Calculated properties

Compound & Case & Functional & Remark & ΔE$_{B}$(O 1s) with respect to the pristine-film O average [eV] \\
\hline
am-InGaZnO$_{4}$ & O atom (neighbours Ga at 1.86 Å (which has 4 O), Ga at 1.92 Å (5 O), Zn at 2.20 Å (5 O), In at 2.22 Å (6 O)), defect-free, melt-quenched sample 3 & HSE06 ΔSCF on r2SCAN geometries & not checked against measurements; a learned potential made the glass & 0.38 \\